At the BEEF-vdW level, cubic ZnPtHfMg (space group F-43m) shows a C44 of 71.16 GPa, a free-carrier plasma energy averaged over all directions of 3.953 eV, a ρ<sub>0λ</sub> averaged over transport directions of 14.58 10⁻¹⁶ Ω m², an isotropic Poisson ratio (VRH) of 0.333, a speed of sound (longitudinal, polycrystalline) of 4.011 km/s and a speed of sound (shear waves, polycrystal) of 2.009 km/s. At the EAM (force field) level, hexagonal AlAgTi (space group P6<sub>3</sub>/mmc) (remark: doubtful: it relaxed to a cell whose proportions differ from the given one's by over 8%) shows a C44 of 12.77 GPa, an isotropic Poisson ratio (VRH) of 0.383, a speed of sound (longitudinal, polycrystalline) of 4.821 km/s, a speed of sound (shear waves, polycrystal) of 2.103 km/s and a Debye temperature Θ<sub>D</sub> from the average sound velocity of 269.8 K. According to PET-OMat-S (machine-learned potential), tetragonal Mo<sub>5</sub>W<sub>2</sub>Zr (space group I4/mmm) has a C44 of 79.97 GPa, an isotropic Poisson ratio (VRH) of 0.320, a speed of sound (longitudinal, polycrystalline) of 5.487 km/s, a speed of sound (shear waves, polycrystal) of 2.821 km/s and a Debye temperature Θ<sub>D</sub> from the average sound velocity of 369.8 K. At the GGA-PBEsol level, trigonal IrBaGeO<sub>6</sub> (space group P312) (remark: not the ground state; doubtful) shows a C44 of 33.22 GPa, an isotropic Poisson ratio (VRH) of 0.333, a speed of sound (longitudinal, polycrystalline) of 4.844 km/s, a speed of sound (shear waves, polycrystal) of 2.424 km/s and a Debye temperature Θ<sub>D</sub> from the average sound velocity of 332.5 K. According to PET-OMAD-S (machine-learned potential), Ti3NbN4 (space group I4/mmm) has a C44 of 112.3 GPa, an isotropic Poisson ratio (VRH) of 0.264, a speed of sound (longitudinal, polycrystalline) of 8.687 km/s, a speed of sound (shear waves, polycrystal) of 4.917 km/s and a Debye temperature Θ<sub>D</sub> from the average sound velocity of 765.8 K. At the PET-OMat-S (machine-learned potential) level, rhombohedral MgRh<sub>3</sub>Ca<sub>2</sub> (space group R-3m) shows a C44 of 25.39 GPa, an isotropic Poisson ratio (VRH) of 0.338, a speed of sound (longitudinal, polycrystalline) of 4.670 km/s, a speed of sound (shear waves, polycrystal) of 2.312 km/s and a Debye temperature Θ<sub>D</sub> from the average sound velocity of 289.5 K. According to HSE, cubic ZnPdRhMg (space group F-43m) has a C44 of 82.54 GPa, an isotropic Poisson ratio (VRH) of 0.286, a speed of sound (longitudinal, polycrystalline) of 5.166 km/s, a speed of sound (shear waves, polycrystal) of 2.826 km/s and a Debye temperature Θ<sub>D</sub> from the average sound velocity of 386.5 K. According to PET-OMAD-S (machine-learned potential), Mg3Cu2Sn (space group P4/mmm) has a C44 of 17.07 GPa, an isotropic Poisson ratio (VRH) of 0.344, a speed of sound (longitudinal, polycrystalline) of 4.157 km/s, a speed of sound (shear waves, polycrystal) of 2.028 km/s and a Debye temperature Θ<sub>D</sub> from the average sound velocity of 259.9 K. At the MACE-MPA-0 (machine-learned potential) level, tetragonal CoLaBaO<sub>4</sub> (space group I4mm) shows a C44 of 47.73 GPa, an isotropic Poisson ratio (VRH) of 0.300, a speed of sound (longitudinal, polycrystalline) of 4.701 km/s, a speed of sound (shear waves, polycrystal) of 2.512 km/s and a Debye temperature Θ<sub>D</sub> from the average sound velocity of 339.3 K. According to PET-OMat-S (machine-learned potential), HfSnS4 (space group I-4) has a C44 of 9.42 GPa, an isotropic Poisson ratio (VRH) of 0.225, a speed of sound (longitudinal, polycrystalline) of 2.255 km/s, a speed of sound (shear waves, polycrystal) of 1.343 km/s and a Debye temperature Θ<sub>D</sub> from the average sound velocity of 140.4 K. At the PET-MAD-S 1.6 (machine-learned potential) level, ScAg2In4 (space group P4/mmm) shows a C44 of 28.07 GPa, an isotropic Poisson ratio (VRH) of 0.332, a speed of sound (longitudinal, polycrystalline) of 3.449 km/s, a speed of sound (shear waves, polycrystal) of 1.728 km/s and a Debye temperature Θ<sub>D</sub> from the average sound velocity of 205.4 K. At the PET-OMat-S (machine-learned potential) level, Nb3IrPt2 (space group P4/mmm) shows a C44 of 134.4 GPa, an isotropic Poisson ratio (VRH) of 0.296, a speed of sound (longitudinal, polycrystalline) of 5.042 km/s, a speed of sound (shear waves, polycrystal) of 2.713 km/s and a Debye temperature Θ<sub>D</sub> from the average sound velocity of 354.9 K.